Computed values

amorphous gallium zinc oxide with an atomic Ga:Zn ratio of 5:1, O atom (bonded to 3 Ga and 1 Zn; to 2 Ga and 1 Zn without the defect; 2.72 Å from the defect) at interstitial H (charge -1; as a hydroxyl; nearest metals Ga at 2.4 Å, Ga at 2.5 Å, Ga at 2.5 Å, Ga at 2.6 Å and Zn at 2.6 Å); DFT (r2SCAN) (remark: not checked against measurements; a learned potential made the glass; metals trap two of the electrons; includes a lasting rearrangement of the glass; without the cell's charged background, about 0.2 eV higher per unit of positive charge; with the core hole its sign may differ); initial-state O 1s binding-energy shift (relative to its element's mean in the defect-free film) 0.33 eV; initial-state O 1s binding-energy shift (relative to the same atom without the defect) 0.78 eV
amorphous In-Ga-Zn oxide (In:Ga:Zn = 3:2:1), O atom (neighbours In at 2.01 Å (which has 5 O), In at 2.11 Å (5 O), In at 2.19 Å (5 O); 2.63 Å from the defect) at an O vacancy (charge +2; the missing O was bonded to 3 In and 1 Ga; nearest metals In at 2.3 Å, In at 2.4 Å, Ga at 2.4 Å, In at 2.5 Å and Ga at 3.7 Å); DFT (r2SCAN) (remark: not checked against measurements; a learned potential made the glass; without the cell's charged background, about 0.2 eV higher per unit of positive charge; with the core hole its sign may differ); initial-state O 1s binding-energy shift (relative to its element's mean in the defect-free film) 0.52 eV; initial-state O 1s binding-energy shift (relative to the same atom without the defect) 0.59 eV
amorphous 1:4:1 indium-gallium-zinc oxide, O atom (bonded to 3 Ga; 3.40 Å from the defect) at an O vacancy holding one H (charge -1; as H on metal; the missing O was bonded to 3 Ga and 1 Zn; nearest metals Ga at 1.5 Å, Ga at 1.8 Å, Zn at 2.2 Å, Ga at 2.4 Å and Zn at 3.4 Å); DFT (r2SCAN) (remark: not checked against measurements; a learned potential made the glass; it may ionize in a larger cell; metals trap two of the electrons, and in HSE06 such forms are almost never as stable as charge +1; without the cell's charged background, about 0.2 eV higher per unit of positive charge; with the core hole its sign may differ); initial-state O 1s binding-energy shift (relative to its element's mean in the defect-free film) -0.36 eV; initial-state O 1s binding-energy shift (relative to the same atom without the defect) -0.06 eV
amorphous indium zinc oxide with an atomic In:Zn ratio of 5:1, O atom (bonded to 4 In; 3.52 Å from the defect) at interstitial H (charge -1; as H on metal; nearest metals Zn at 1.7 Å, In at 2.2 Å, In at 2.4 Å, Zn at 3.1 Å and In at 3.1 Å); DFT (r2SCAN) (remark: not checked against measurements; a learned potential made the glass; usually not the lowest form at this charge; includes a lasting rearrangement of the glass; without the cell's charged background, about 0.2 eV higher per unit of positive charge; with the core hole its sign may differ); initial-state O 1s binding-energy shift (relative to its element's mean in the defect-free film) 0.34 eV; initial-state O 1s binding-energy shift (relative to the same atom without the defect) -0.04 eV
reduced-density amorphous InGaZnO4 (ρ = 5.24 g cm⁻³), O atom (bonded to 3 In and 1 Ga; to 3 In without the defect; 2.98 Å from the defect) at an O vacancy holding one H (charge -1; as H on metal; the missing O was bonded to 2 In and 1 Zn; nearest metals In at 1.5 Å, In at 1.8 Å, Zn at 2.1 Å, Ga at 3.3 Å and Zn at 3.5 Å); DFT (r2SCAN) (remark: not checked against measurements; a learned potential made the glass; it may ionize in a larger cell; metals trap two of the electrons, and in HSE06 such forms are almost never as stable as charge +1; without the cell's charged background, about 0.2 eV higher per unit of positive charge; with the core hole its sign may differ); initial-state O 1s binding-energy shift (relative to its element's mean in the defect-free film) -0.08 eV; initial-state O 1s binding-energy shift (relative to the same atom without the defect) 0.24 eV
amorphous 2:3:1 indium-gallium-zinc oxide, O atom (bonded to 1 In, 1 Ga and 1 Zn; 3.21 Å from the defect) at interstitial H (charge +1; as a hydroxyl; nearest metals Ga at 2.6 Å, In at 2.7 Å, In at 2.7 Å, Zn at 3.2 Å and Ga at 3.2 Å); DFT (r2SCAN) (remark: not checked against measurements; a learned potential made the glass; includes a lasting rearrangement of the glass; without the cell's charged background, about 0.2 eV higher per unit of positive charge; with the core hole its sign may differ); initial-state O 1s binding-energy shift (relative to its element's mean in the defect-free film) -0.29 eV; initial-state O 1s binding-energy shift (relative to the same atom without the defect) -0.04 eV
amorphous indium gallium oxide with an atomic In:Ga ratio of 1:2, O atom (bonded to 1 In and 2 Ga; 2.91 Å from the defect) at interstitial H (charge +1; as a hydroxyl; nearest metals Ga at 2.3 Å, Ga at 2.5 Å, Ga at 2.6 Å, In at 2.8 Å and In at 2.9 Å); DFT (r2SCAN) (remark: not checked against measurements; a learned potential made the glass; without the cell's charged background, about 0.2 eV higher per unit of positive charge; with the core hole its sign may differ); initial-state O 1s binding-energy shift (relative to its element's mean in the defect-free film) 0.23 eV; initial-state O 1s binding-energy shift (relative to the same atom without the defect) 0.11 eV
amorphous 3:1:2 indium-gallium-zinc oxide, O atom (bonded to 3 In and 1 Zn; to 2 In, 1 Ga and 1 Zn without the defect; 3.72 Å from the defect) at interstitial H (charge +1; as a hydroxyl; nearest metals Zn at 2.4 Å, Zn at 2.5 Å, Zn at 2.7 Å, Zn at 2.8 Å and Ga at 3.1 Å); DFT (r2SCAN) (remark: not checked against measurements; a learned potential made the glass; without the cell's charged background, about 0.2 eV higher per unit of positive charge; with the core hole its sign may differ); initial-state O 1s binding-energy shift (relative to its element's mean in the defect-free film) 0.15 eV; initial-state O 1s binding-energy shift (relative to the same atom without the defect) 0.60 eV
amorphous indium gallium oxide with an atomic In:Ga ratio of 2:1, O atom (of a hydroxyl; neighbours In at 2.15 Å (which has 5 O), In at 2.20 Å (6 O), In at 2.25 Å (6 O); H at 0.986 Å; 0.99 Å from the defect) at interstitial H (charge +1; as a hydroxyl; nearest metals In at 2.5 Å, In at 2.7 Å, Ga at 2.7 Å, In at 2.7 Å and In at 2.9 Å); DFT (r2SCAN) (remark: not checked against measurements; a learned potential made the glass; without the cell's charged background, about 0.2 eV higher per unit of positive charge; with the core hole its sign may differ); initial-state O 1s binding-energy shift (relative to its element's mean in the defect-free film) 1.22 eV; initial-state O 1s binding-energy shift (relative to the same atom without the defect) 1.88 eV
amorphous 4:1:1 indium-gallium-zinc oxide, O atom (bonded to 4 In; 3.41 Å from the defect) at an O vacancy (charge 0; the missing O was bonded to 4 In; nearest metals In at 1.6 Å, In at 1.9 Å, In at 2.0 Å, In at 2.7 Å and In at 3.6 Å); DFT (r2SCAN) (remark: not checked against measurements; a learned potential made the glass; with the core hole its sign may differ); initial-state O 1s binding-energy shift (relative to its element's mean in the defect-free film) -0.05 eV; initial-state O 1s binding-energy shift (relative to the same atom without the defect) -0.19 eV
amorphous In-Ga-Zn oxide (In:Ga:Zn = 2:1:3), O atom (bonded to 2 In and 1 Ga; 3.76 Å from the defect) at interstitial H (charge +1; as a hydroxyl; nearest metals Ga at 2.4 Å, Zn at 2.6 Å, Zn at 2.7 Å, In at 2.7 Å and Ga at 3.0 Å); DFT (r2SCAN) (remark: not checked against measurements; a learned potential made the glass; without the cell's charged background, about 0.2 eV higher per unit of positive charge; with the core hole its sign may differ); initial-state O 1s binding-energy shift (relative to its element's mean in the defect-free film) -0.26 eV; initial-state O 1s binding-energy shift (relative to the same atom without the defect) 0.13 eV
amorphous indium gallium oxide with an atomic In:Ga ratio of 1:5, O atom (bonded to 1 In and 2 Ga; 3.94 Å from the defect) at an O vacancy holding two H (charge +2; as one H on metal and a hydroxyl; the missing O was bonded to 3 Ga; nearest metals Ga at 1.9 Å, Ga at 2.2 Å, Ga at 2.3 Å, In at 3.5 Å and Ga at 3.7 Å); DFT (r2SCAN) (remark: not checked against measurements; a learned potential made the glass; without the cell's charged background, about 0.2 eV higher per unit of positive charge; with the core hole its sign may differ); initial-state O 1s binding-energy shift (relative to its element's mean in the defect-free film) -0.18 eV; initial-state O 1s binding-energy shift (relative to the same atom without the defect) 0.03 eV
amorphous gallium zinc oxide with an atomic Ga:Zn ratio of 2:1, O atom (bonded to 1 Ga and 2 Zn; 3.77 Å from the defect) at interstitial H (charge -1; as a hydroxyl; nearest metals Ga at 2.2 Å, Ga at 2.2 Å, Zn at 2.4 Å, Ga at 2.9 Å and Ga at 3.1 Å); DFT (r2SCAN) (remark: not checked against measurements; a learned potential made the glass; metals trap two of the electrons; without the cell's charged background, about 0.2 eV higher per unit of positive charge; with the core hole its sign may differ); initial-state O 1s binding-energy shift (relative to its element's mean in the defect-free film) -1.13 eV; initial-state O 1s binding-energy shift (relative to the same atom without the defect) -0.03 eV
amorphous indium zinc oxide with an atomic In:Zn ratio of 1:2, O atom (bonded to 3 In and 2 Zn; 3.19 Å from the defect) at an O vacancy (charge +2; the missing O was bonded to 2 In and 1 Zn; nearest metals In at 2.1 Å, Zn at 2.2 Å, In at 2.3 Å, Zn at 2.6 Å and Zn at 3.2 Å); DFT (r2SCAN) (remark: not checked against measurements; a learned potential made the glass; without the cell's charged background, about 0.2 eV higher per unit of positive charge; with the core hole its sign may differ); initial-state O 1s binding-energy shift (relative to its element's mean in the defect-free film) 0.52 eV; initial-state O 1s binding-energy shift (relative to the same atom without the defect) 0.37 eV
amorphous gallium zinc oxide with an atomic Ga:Zn ratio of 1:1, O atom (neighbours Ga at 1.85 Å (which has 4 O), Ga at 2.00 Å (6 O), Zn at 2.04 Å (4 O), Zn at 2.18 Å (3 O); 2.87 Å from the defect) at an O vacancy (charge 0; the missing O was bonded to 1 Ga and 2 Zn; nearest metals Zn at 1.4 Å, Ga at 1.7 Å, Zn at 1.9 Å, Ga at 3.1 Å and Ga at 3.4 Å); DFT (r2SCAN) (remark: not checked against measurements; a learned potential made the glass; with the core hole its sign may differ); initial-state O 1s binding-energy shift (relative to its element's mean in the defect-free film) 0.30 eV; initial-state O 1s binding-energy shift (relative to the same atom without the defect) -0.58 eV
amorphous 2:1:2 indium-gallium-zinc oxide, O atom (bonded to 1 Ga and 2 Zn; 3.50 Å from the defect) at an O vacancy (charge +2; the missing O was bonded to 2 In and 1 Zn; nearest metals In at 2.2 Å, In at 2.3 Å, Zn at 2.5 Å, Zn at 2.9 Å and Ga at 3.5 Å); DFT (r2SCAN) (remark: not checked against measurements; a learned potential made the glass; without the cell's charged background, about 0.2 eV higher per unit of positive charge; with the core hole its sign may differ); initial-state O 1s binding-energy shift (relative to its element's mean in the defect-free film) 0.37 eV; initial-state O 1s binding-energy shift (relative to the same atom without the defect) 0.33 eV
amorphous 1:3:2 indium-gallium-zinc oxide, O atom (bonded to 1 In and 2 Ga; 3.41 Å from the defect) at interstitial H (charge -1; as a hydroxyl; nearest metals Ga at 2.4 Å, Ga at 2.7 Å, Ga at 2.7 Å, In at 2.7 Å and In at 2.8 Å); DFT (r2SCAN) (remark: not checked against measurements; a learned potential made the glass; metals trap two of the electrons, and in HSE06 such forms are almost never as stable as charge +1; without the cell's charged background, about 0.2 eV higher per unit of positive charge; with the core hole its sign may differ); initial-state O 1s binding-energy shift (relative to its element's mean in the defect-free film) -0.12 eV; initial-state O 1s binding-energy shift (relative to the same atom without the defect) -0.37 eV
amorphous-phase Ga2O3, O atom (bonded to 3 Ga; 3.25 Å from the defect) at an O vacancy with one H 2.3 Å away (charge -1; as H on metal; the missing O was bonded to 3 Ga; the metals nearest to the vacant site are Ga at 1.0 Å, Ga at 1.7 Å, Ga at 3.0 Å, Ga at 3.5 Å and Ga at 3.6 Å); DFT (r2SCAN) (remark: not checked against measurements; a learned potential made the glass; metals trap two of the electrons; includes a lasting rearrangement of the glass; without the cell's charged background, about 0.2 eV higher per unit of positive charge; with the core hole its sign may differ); initial-state O 1s binding-energy shift (relative to its element's mean in the defect-free film) 0.08 eV; initial-state O 1s binding-energy shift (relative to the same atom without the defect) 0.10 eV
amorphous 1:2:1 indium-gallium-zinc oxide, O atom (bonded to 1 In and 2 Ga; 3.29 Å from the defect) at interstitial H (charge +1; as a hydroxyl; nearest metals Ga at 2.5 Å, Zn at 2.5 Å, Zn at 2.6 Å, In at 2.8 Å and Ga at 3.0 Å); DFT (r2SCAN) (remark: not checked against measurements; a learned potential made the glass; without the cell's charged background, about 0.2 eV higher per unit of positive charge; with the core hole its sign may differ); initial-state O 1s binding-energy shift (relative to its element's mean in the defect-free film) -0.11 eV; initial-state O 1s binding-energy shift (relative to the same atom without the defect) 0.03 eV
amorphous 1:1:2 indium-gallium-zinc oxide, O atom (bonded to 2 Ga and 1 Zn; 3.08 Å from the defect) at interstitial H (charge -1; as H on metal; nearest metals Zn at 1.7 Å, Ga at 1.7 Å, Zn at 2.6 Å, Ga at 3.2 Å and In at 3.3 Å); DFT (r2SCAN) (remark: not checked against measurements; a learned potential made the glass; usually not the lowest form at this charge; includes a lasting rearrangement of the glass; without the cell's charged background, about 0.2 eV higher per unit of positive charge; with the core hole its sign may differ); initial-state O 1s binding-energy shift (relative to its element's mean in the defect-free film) 0.09 eV; initial-state O 1s binding-energy shift (relative to the same atom without the defect) 0.06 eV
amorphous indium zinc oxide with an atomic In:Zn ratio of 2:1, O atom (bonded to 3 In and 1 Zn; 3.88 Å from the defect) at interstitial H (charge +1; as a hydroxyl; nearest metals Zn at 2.3 Å, In at 2.6 Å, In at 2.7 Å, In at 2.7 Å and In at 2.8 Å); DFT (r2SCAN) (remark: not checked against measurements; a learned potential made the glass; the structure isn't a minimum in HSE06; without the cell's charged background, about 0.2 eV higher per unit of positive charge; with the core hole its sign may differ); initial-state O 1s binding-energy shift (relative to its element's mean in the defect-free film) 0.33 eV; initial-state O 1s binding-energy shift (relative to the same atom without the defect) 0.00 eV